Simulation summary

## Ca3V2O7 [Cmc21, No. 36]
r2SCAN+U results
shear elastic modulus: 59 GPa
elastic modulus (E): 158 GPa

## ErCrCoSi2 [Cmme]
r2SCAN results
shear elastic modulus: 76 GPa
elastic modulus (E): 189 GPa

## Ti3MnZn2C [Fd-3m, No. 227]
r2SCAN results
shear elastic modulus: 81 GPa
elastic modulus (E): 203 GPa

## MnP2O7 [Pa-3]
r2SCAN+U results
shear elastic modulus: 54 GPa
elastic modulus (E): 137 GPa

## Co2GaGe [Fm-3m]
r2SCAN results
shear elastic modulus: 57 GPa
elastic modulus (E): 154 GPa

## Y2ZrS5 [Pnma]
r2SCAN+rVV10 results
shear elastic modulus: 50 GPa
elastic modulus (E): 127 GPa

## Mn5Fe2S8 [P2, No. 3]
r2SCAN results
shear elastic modulus: 17 GPa
elastic modulus (E): 46 GPa

## AlSiCN [Pna21, No. 33]
r2SCAN results
shear elastic modulus: 152 GPa
elastic modulus (E): 370 GPa

## Heusler Co2MnSb [Fm-3m]
r2SCAN results
shear elastic modulus: 89 GPa
elastic modulus (E): 230 GPa

## MgTi2VN4 [P2/c]
r2SCAN results
shear elastic modulus: 178 GPa
elastic modulus (E): 428 GPa

## Sc2RhIr4AlB2 [P4/mbm]
r2SCAN results
shear elastic modulus: 135 GPa
elastic modulus (E): 341 GPa

## Li16FeTi6NbSi8O39(O2) [Pm]
r2SCAN results
shear elastic modulus: 61 GPa
elastic modulus (E): 154 GPa